Calculated properties

According to LDA+SOC, hexagonal Sb2Te (P-3m1, No. 164) (-0.75% isotropic strain within the (10-10) plane) has a density of states within about 0.2 eV of the Fermi level of 0.077 states/eV per atom.